Simulation summary

Task: estimate the r²SCAN result for orthorhombic CuPtO2 in Pmna, no. 53.
Answer: stiffness coefficient c11 370 GPa, stiffness coefficient c12 158 GPa, stiffness coefficient c13 164 GPa, stiffness coefficient c22 201 GPa, stiffness coefficient c23 150 GPa and stiffness coefficient c33 201 GPa

Task: estimate the r²SCAN result for monoclinic ZrTi4Ru in C2/m, no. 12.
Answer: stiffness coefficient c46 -0.2 GPa

Q: What does r²SCAN give for monoclinic Y6PtSe3S2 in C2/m, no. 12?
A: The stiffness coefficient c11 is 163 GPa, the stiffness coefficient c12 is 29.5 GPa, the stiffness coefficient c13 is 39.7 GPa, the stiffness coefficient c22 is 141 GPa, the stiffness coefficient c23 is 76.5 GPa and the stiffness coefficient c33 is 125 GPa.

Task: estimate the r²SCAN result for rhombohedral AgAsS2O8 in R-3, no. 148.
Answer: stiffness coefficient c11 91.6 GPa, stiffness coefficient c12 45.9 GPa, stiffness coefficient c13 31.9 GPa, stiffness coefficient c33 43.2 GPa, stiffness coefficient c44 27.4 GPa and stiffness coefficient c14 3.6 GPa

Task: estimate the r²SCAN+rVV10 result for Nb2NiS6 in C2/m.
Answer: stiffness coefficient c44 29.0 GPa, stiffness coefficient c55 16.5 GPa, stiffness coefficient c66 10.6 GPa, stiffness coefficient c15 5.1 GPa, stiffness coefficient c25 2.5 GPa and stiffness coefficient c35 16.0 GPa

Q: What does r²SCAN give for monoclinic Na2CS3 in C2/c, no. 15?
A: The stiffness coefficient c44 is 4.6 GPa, the stiffness coefficient c55 is 11.9 GPa, the stiffness coefficient c66 is 6.7 GPa, the stiffness coefficient c15 is -4.5 GPa, the stiffness coefficient c25 is -1.4 GPa and the stiffness coefficient c35 is -1.6 GPa.

Task: estimate the r²SCAN result for tetragonal Ag6SiO4(SO4) in I4_1/amd, no. 141.
Answer: stiffness coefficient c11 104 GPa, stiffness coefficient c12 71.9 GPa, stiffness coefficient c13 75.8 GPa, stiffness coefficient c33 120 GPa, stiffness coefficient c44 29.9 GPa and stiffness coefficient c66 25.9 GPa

Q: What does r²SCAN give for orthorhombic Sc2SnAs in Cmcm, no. 63?
A: The stiffness coefficient c44 is 29.9 GPa, the stiffness coefficient c55 is 77.5 GPa and the stiffness coefficient c66 is 41.4 GPa.

Q: What does r²SCAN give for Ca3MgPd2 in Immm?
A: The stiffness coefficient c11 is 55.0 GPa, the stiffness coefficient c12 is 36.2 GPa, the stiffness coefficient c13 is 35.1 GPa, the stiffness coefficient c22 is 58.5 GPa, the stiffness coefficient c23 is 29.6 GPa and the stiffness coefficient c33 is 77.6 GPa.

Q: What does r²SCAN+rVV10 give for monoclinic C10H15NO in P2_1, no. 4?
A: The stiffness coefficient c11 is 13.7 GPa, the stiffness coefficient c12 is 11.4 GPa, the stiffness coefficient c13 is 9.3 GPa, the stiffness coefficient c22 is 16.4 GPa, the stiffness coefficient c23 is 12.6 GPa and the stiffness coefficient c33 is 28.2 GPa.

Q: What does r²SCAN give for tetragonal ScPd4Au3 in I4/mmm, no. 139?
A: The stiffness coefficient c11 is 207 GPa, the stiffness coefficient c12 is 120 GPa, the stiffness coefficient c13 is 148 GPa, the stiffness coefficient c33 is 196 GPa, the stiffness coefficient c44 is 71.8 GPa and the stiffness coefficient c66 is 51.0 GPa.

Task: estimate the r²SCAN+rVV10 result for monoclinic C6H7N3 in P2_1/c, no. 14.
Answer: stiffness coefficient c11 16.2 GPa, stiffness coefficient c12 4.5 GPa, stiffness coefficient c13 11.7 GPa, stiffness coefficient c22 26.5 GPa, stiffness coefficient c23 8.4 GPa and stiffness coefficient c33 29.1 GPa

Task: estimate the r²SCAN result for cubic MgPdCuSi in F-43m, no. 216.
Answer: stiffness coefficient c11 148 GPa, stiffness coefficient c12 120 GPa and stiffness coefficient c44 49.7 GPa

Q: What does r²SCAN give for KDyMo2O8 in Pbcn?
A: The stiffness coefficient c44 is 17.6 GPa, the stiffness coefficient c55 is 25.7 GPa and the stiffness coefficient c66 is 12.0 GPa.

Q: What does r²SCAN give for tetragonal Ag2ZnBi in P4/mmm, no. 123?
A: The stiffness coefficient c11 is 99.0 GPa, the stiffness coefficient c12 is 63.5 GPa, the stiffness coefficient c13 is 67.6 GPa, the stiffness coefficient c33 is 84.8 GPa, the stiffness coefficient c44 is 16.9 GPa and the stiffness coefficient c66 is 25.7 GPa.

Task: estimate the r²SCAN result for Ca3Pd in Pnma.
Answer: stiffness coefficient c44 8.5 GPa, stiffness coefficient c55 17.7 GPa and stiffness coefficient c66 19.8 GPa

Q: What does r²SCAN+U give for GdTi2O5 in Pbam?
A: The stiffness coefficient c11 is 178 GPa, the stiffness coefficient c12 is 118 GPa, the stiffness coefficient c13 is 123 GPa, the stiffness coefficient c22 is 329 GPa, the stiffness coefficient c23 is 112 GPa and the stiffness coefficient c33 is 256 GPa.

Task: estimate the r²SCAN+U result for La4CuMn3O12 in P-1.
Answer: stiffness coefficient c24 -2.4 GPa, stiffness coefficient c25 -0.9 GPa, stiffness coefficient c26 6.4 GPa, stiffness coefficient c34 -1.8 GPa, stiffness coefficient c35 4.1 GPa and stiffness coefficient c36 0.4 GPa

Task: estimate the r²SCAN result for CuTaO3 in Pnma.
Answer: stiffness coefficient c44 36.4 GPa, stiffness coefficient c55 136 GPa and stiffness coefficient c66 50.8 GPa

Q: What does r²SCAN+rVV10 give for orthorhombic K2CuTaSe4 in Fddd, no. 70?
A: The stiffness coefficient c11 is 73.6 GPa, the stiffness coefficient c12 is 15.4 GPa, the stiffness coefficient c13 is 14.4 GPa, the stiffness coefficient c22 is 32.8 GPa, the stiffness coefficient c23 is 9.8 GPa and the stiffness coefficient c33 is 37.6 GPa.

Q: What does r²SCAN give for monoclinic Ag2(NH3)(N5)2 in P2_1/c, no. 14?
A: The stiffness coefficient c46 is -0.4 GPa.

Q: What does r²SCAN give for orthorhombic Hf3CuC in Cmcm, no. 63?
A: The stiffness coefficient c44 is 73.4 GPa, the stiffness coefficient c55 is 98.3 GPa and the stiffness coefficient c66 is 82.7 GPa.

Q: What does r²SCAN give for Sc3Au2Al4 in C2/m?
A: The stiffness coefficient c11 is 172 GPa, the stiffness coefficient c12 is 71.1 GPa, the stiffness coefficient c13 is 48.4 GPa, the stiffness coefficient c22 is 217 GPa, the stiffness coefficient c23 is 64.6 GPa and the stiffness coefficient c33 is 167 GPa.

Q: What does r²SCAN give for barytocalcite Ba0.5Ca0.5CO3?
A: The stiffness coefficient c46 is -13.6 GPa.